Compound & Space group & Method & Result \\
\hline
Rb3CeAc2S6 & C2/m & r2SCAN+rVV10 & sizes of spin moments (with spin-orbit coupling, Ce) 0.99 μB; net spin moment (with spin-orbit coupling) 0.99 μB per formula unit \\
IrNaCs$_{2}$H$_{6}$ & P-3m1 & HSE & calculated least direct gap 3.88 eV; calculated band gap with spin-orbit coupling 3.49 eV; calculated least direct gap with spin-orbit coupling 3.53 eV \\